First-principles data

compound, symmetry, case, theory, remark, energy of substitution [eV]
La2CuO4, No. 64, "Ag_{Cu} defect, site fraction 1/4", r2SCAN+SOC, doubtful: it includes the strain energy of another functional's geometry, 2.12
tetragonal CsO2, I4/mmm, "Ba substituting for Cs, 1 in 8", PET-OMat-S (machine-learned potential), -, -2.50
K2BiNbO6, Fm-3m, "W substituting for Bi, 1 in 4", r²SCAN, -, -6.51
ordered SnS1.25Se0.75, No. 6, "I_{Se} defect (site 3 of 3), site fraction 1/6", PBEsol+D3(BJ), doubtful: it includes the strain energy of another functional's geometry, -0.30
Pd3Ni3GeSi2, No. 143, "Bi_{Si} defect (next to 3 Ni and 6 Pd), site fraction 1/6", AM05, doubtful: it includes the strain energy of another functional's geometry, 2.97
ordered Al0.2Sc0.8N, No. 87, "O_{N} defect (next to 2 Al and 4 Sc), site fraction 1/15", PBE, doubtful: it includes the strain energy of another functional's geometry, -3.06
WSSe, P-3m1, "Cl substituting for S, 1 in 8", PBE, doubtful: it includes the strain energy of another functional's geometry, 1.55
Ag2GaAlSe4, No. 82, "Cd_{Ga} defect, site fraction 1/4", SevenNet-0 (machine-learned potential), -, 0.51
Al5P2As3, R3m, "Si substituting for Al (site 3 of 5), 1 in 15", PBEsol+D3(BJ), doubtful: it includes the strain energy of another functional's geometry, 1.48
GeSi2O6, No. 5, "Ga_{Ge} defect, site fraction 1/4", PBEsol, -, 2.13
Ga5AlSb6, No. 1, "Si_{Ga} defect (site 5 of 5), site fraction 1/10", optB88-vdW, doubtful: it includes the strain energy of another functional's geometry, 1.09
tetragonal WSi2, -, "Ta_{W} defect, doped at 1 in 9, biaxially strained by -0.5% in the (001) plane", PBE, doubtful: it includes the strain energy of another functional's geometry, -0.17
ordered InSe0.5S0.5, No. 160, "Sb_{S} defect (site 1 of 2), site fraction 1/8", rVV10, -, 2.00
PtI2, No. 2, "Au_{Pt} defect, site fraction 1/12", PBEsol, -, 0.46
Cs2TiPS, No. 10, "Si_{P} defect, site fraction 1/5", PBEsol, doubtful: it includes the strain energy of another functional's geometry, 1.27
β-GaSe, -, "Cd_{Ga} defect, site fraction 1/16", optB88-vdW, doubtful: it includes the strain energy of another functional's geometry, 0.94